First-principles data

RPBE gives Ru_Cu at the (112)[1-10] symmetric tilt grain boundary in θ-CuAl$_{2}$ (one impurity atom per 0.83 nm²) (remark: not checked against measurements) a minimum segregation energy over all sites, relative to a substitutional site in bulk CuAl$_{2}$ (negative if bound) of -0.82 eV.

r2SCAN meta-GGA gives substitutional Si on an Al site at the metastable Al-terminated θ-CuAl$_{2}$(001)/N-terminated WC-type TaN(0001) coincidence interface (Al-site substitutional solute 3.6 Å off the interface plane, 1 solute per 1.08 nm², 3:15 surface-cell ratio, 15° in-plane rotation, TaN under 0.1% and -3.7% strain) (remark: not checked against measurements; an idealized interface, with no sites tried inside the TaN; the clean interface may be only metastable; a lower structure may exist) a solute segregation energy, referenced to a substitutional site in bulk CuAl$_{2}$ (negative values favour segregation) of -0.31 eV.